Computed values

Compound & Symmetry & System & Theory & Remark & Result \\
\hline
gaseous V(O)Et3 & - & name: triethyloxovanadium & binary-encounter-Bethe (BEB) theory on G0W0 levels//ωB97X-D3(BJ) & not checked against measurements & k$_{iz}$ (Maxwellian, T$_{e}$ = 2 eV) 5.4e-16 m³/s; k$_{iz}$ (Maxwellian, T$_{e}$ = 3 eV) 4.5e-15 m³/s; k$_{iz}$ (Maxwellian, T$_{e}$ = 5 eV) 3.1e-14 m³/s; k$_{iz}$ (Maxwellian, T$_{e}$ = 10 eV) 1.6e-13 m³/s \\
non-crystalline TiSi$_{2}$O$_{6}$ & - & one triplet O2 molecule, at one cell's bottleneck, in a ring of 2 Ti, 4 Si and 6 O atoms, centred 1.97 Å from the nearest atom of the undisturbed glass, closest contact O to O 2.52 Å & transition-state theory on r²SCAN+rVV10 & not checked against measurements; a learned potential made the glass; the search can miss sites where the gas takes an electron or reacts; uncertain by an order of magnitude or more; a real film may be far more permeable & decimal logarithm of the permeability P (mol m⁻¹ s⁻¹ Pa⁻¹) of that simulation cell in the dilute-gas limit at 25 °C -27.8; decimal logarithm of the permeability P (mol m⁻¹ s⁻¹ Pa⁻¹) of that simulation cell in the dilute-gas limit at 200 °C -23.2; decimal logarithm of the permeability P (mol m⁻¹ s⁻¹ Pa⁻¹) of that simulation cell in the dilute-gas limit at 400 °C -20.8; decimal logarithm of the permeability P (mol m⁻¹ s⁻¹ Pa⁻¹) of that simulation cell in the dilute-gas limit at 900 °C -18.3 \\
non-crystalline Al$_{3}$O$_{3}$N & - & reaction Al-N + NH3 → Al-NH2 + H-N of one molecule with one Al-N bond, local environment of one typical 1.91 Å bond: 1 O and 3 N around the attacked Al, 4 Al around the leaving N, whose remaining bonds make 87°, 113° and 114° with that bond & rev-vdW-DF2 on r²SCAN+rVV10 geometries & the same calculation in r2SCAN+rVV10 missed its lab check on reaction energies; a learned potential made the glass; other bonds change too; the search is unsure in glasses with a metal; the attacked bond doesn't fully break & energy of the product minus that of the free molecule plus the empty glass 2.06 eV \\
otherwise H-covered Si(110) & - & band of the Ge-Si stretch of SiH2 bonded to C and Ge (one mode per cell) at the reacting site after the step SiH3CH3(g) → SiH2CH3* + H* (at two bonded surface atoms (bare Ge and bare Ge)), 1.3 nm² cell & r²SCAN+rVV10 & the product may have lower forms; less sure, as it couples to atoms that were held & harmonic frequency 337 cm-1; vibrational wavenumber in the harmonic approximation with hydrogen exchanged for deuterium 323 cm-1 \\
N_O near the a-SiO$_{2}$/a-InGaZnO$_{4}$ interface & - & z = 0.8 Å into a-InGaZnO$_{4}$ (z = 0 at interface 1), bonding neighbors: 1 Ga, 1 In, 1 Si & r²SCAN & one site in one model; includes a wider rearrangement of the stack; the same calculation in HSE06 missed its lab check & Hubbard U of the defect level, U_eff, with q = 0 as the middle charge state 0.68 eV \\
monoclinic HfO2 & P21/c & In on Hf's site next to Ta on Hf's site, charge +1, spin 1/2, about C1 symmetry, nucleus: Ta with 7 O at 1.93 to 2.25 Å, part of the defect, 3.71 Å from the atom with the most spin & PBEsol on HSE06 geometries & transition-metal guests' couplings missed their lab check; the PAW potential made test molecules' isotropic parts too large; the isotropic part lacks core polarization & isotropic hyperfine interaction parameter for tantalum-181 -6.42 MHz \\
dissociation of adsorbed CCHCHCHCHC into adsorbed CCHCHCHCC and H on Ir(100) & - & - & rev-vdW-DF2 & - & length of the breaking C-H bond in the transition state 1.41 angstrom; magnitude of the TS imaginary frequency with the slab atoms held fixed 666 cm-1; net charge on the adsorbate at the saddle point (Bader partitioning) -0.90 e; ZPE difference between transition state and initial state -0.12 eV \\
bare GaN(10-10) & - & surface Ga atom (bonded to 3 N, and to F of the adsorbate; 0.1 Å above the adsorbate-free surface's top heavy atom) beside reacted NF3 (split into N2 (with N from the slab, on Ga) and 3 × F (on Ga)), coverage 1.01 per nm² & PBEsol ΔSCF on r²SCAN+rVV10 geometries & its lab check passed, but had no case like this; other products may be lower & Ga 2p3/2 binding energy shift relative to the substrate peak -0.25 eV \\
HO$_{2}$⁻-induced Ti–O scission in Ti(OH)$_{3}$-OTi(OH)$_{3}$ (a cluster mimicking TiO$_{2}$) in aqueous medium via a pathway that preserves the reagent's O–O bond & - & 3 additional explicit waters, etchant concentration 1 mol/L, via initial coordination of the entering group to the metal & ωB97M-V/SMD//B3LYP-D4 & this method missed its lab check; includes the metal's uptake of water; the metal may hold too few waters; forms with a further bridge, which can be much lower, were left out & activation free energy from the separated reactants to the first transition state (Ti–O bond formation) at 25 °C -30.6 kJ/mol; Gibbs free energy of the first intermediate (bond intact, new non-water ligand on the metal) relative to the separated reactants at 25 °C -33.3 kJ/mol; G$_{rel}$ of the 2nd TS (H transfer, 25 °C, reference: reactants at infinite separation) -29.4 kJ/mol \\
ferroelectric LiTaO$_{3}$ & - & Fe incorporated on the Li sublattice & r²SCAN & - & on-site magnetic moment of Fe in the +2 charge state, integrated over the PAW sphere 4.10 μB; on-site magnetic moment of Fe in the +1 charge state, integrated over the PAW sphere 3.65 μB; on-site magnetic moment of Fe in the 0 charge state, integrated over the PAW sphere 3.23 μB; on-site magnetic moment of Fe in the -1 charge state, integrated over the PAW sphere 2.96 μB \\
near-interface oxygen vacancy in the Al$_{2}$O$_{3}$/Ga-terminated GaAs(001) stack & - & 5.9 Å into the amorphous Al2O3 from interface 2, the lower cation-terminated (001) face of GaAs against Al2O3, at a site bonded to 3 Al & TASK & one site in one model; shallow levels aren't counted; includes a wider rearrangement of the stack; a lower structure may be missing & thermodynamically stable charge state for E$_{F}$ at the GaAs valence band maximum 2 e; q (E$_{F}$ at GaAs CBM) 0.00 e \\
Ta substituting for Cu at the coincidence interface of Al-terminated θ-CuAl$_{2}$(001) with O-terminated α-quartz SiO$_{2}$(0001) & - & on the most loosely packed Cu site, 1.08 nm²/solute, 3:5 matched surface cells, rotated 15°, SiO$_{2}$ strained by 3.5%/-0.4% & r²SCAN & not checked against measurements; an idealized interface, with no sites tried inside the SiO2; the partner has distorted & solute segregation energy, referenced to a substitutional site in bulk CuAl$_{2}$ (negative values favour segregation) -1.31 eV \\
cubic BAs & F-43m & interstitial Ti, in the lowest form on its migration path & GGA-PBEsol & not checked against measurements & lowest eigenvalue of the elastic dipole tensor in charge state 0 (positive for lattice expansion) 11.7 eV; intermediate eigenvalue of the elastic dipole tensor in charge state 0 (positive for lattice expansion) 13.8 eV; maximum eigenvalue of the elastic dipole tensor P$_{ij}$ for q = 0 (positive = expansive) 13.8 eV \\
the reaction MoOBr* → MoBr* + O* on Si-terminated hexagonal MoSi2(10-11) & - & - & r²SCAN+rVV10//rev-vdW-DF2 & this method puts whole depositions too far uphill & ΔE of reaction with adsorbates at infinite separation -0.18 eV \\
the aqueous cleavage of the Hf-O bond of Hf(OH)3-OY(OH)2(H2O) (a cluster model of doped or mixed HfO2) by OH⁻ & - & 3 further explicit waters, etchant at 1 mol/L, hydrolysis & r²SCAN-D4/SMD//B3LYP-D4 & this method missed its lab check; the metal has fewer neighbors than in many solids, so may react far more easily than its film; the metal may hold too few waters; ωB97M-V's barriers on metals are below measured ones; forms with a further bridge, which can be much lower, were left out & Δ‡G at 25 °C (greatest increase from the reactants or any preceding local minimum) 56.5 kJ/mol; decadic logarithm of the Eyring–Polanyi rate per bond in s⁻¹ at 25 °C with etchant at 1 mol dm⁻³ 2.9 \\
gaseous XeF & - & name: xenon monofluoride & binary-encounter-Bethe (BEB) theory on G0W0 levels//ωB97X-D3(BJ) & this method missed its lab check & total electron-impact ionization cross section at the peak 5.99 Å² \\